At the PBEsol on r2SCAN geometries level, one La atom inserted into a silicon-rich a-SiN:H network containing 13% hydrogen (+2 charge state, Fermi level at the middle of the gap, averaged over supercells using the most stable site in each) (remark: not checked against measurements; the glass is a bond-switching model; charge or spin leaves the guest in some cells) shows a solution energy relative to bulk La of -0.21 eV and a solution energy relative to a free La atom of -4.95 eV. At the PBEsol on r2SCAN geometries level, a Ga atom occupying a Ti lattice site (GaTi) in TiN (Fm-3m) (remark: not checked against measurements) shows a heat of solution of gallium (references: bulk Ga and bulk Ti) of 4.41 eV.